Computed values

According to vdW-DF-C09, the (110) facet of F6KMnRb (F-43m, No. 216) (8.8-Å-thick slab) has an ionization potential of 6.7 eV.

At the MGGAC level, the (100) facet of BrO4Rb (Pnma, No. 62) (9.4-Å-thick slab) shows an ionization potential of 7.7 eV.

According to HSE, the (010) surface of In2CrTeO8 (Cmmm) (3.4 Å film) (remark: doubtful: this k-mesh is coarse for a metal) has an ionization potential of 7.3 eV.

According to GAM, the (001) facet of F8Ni2Pt (C2/m, No. 12) (12.5-Å-thick slab) (remark: not the ground state) has an ionization potential of 7.0 eV.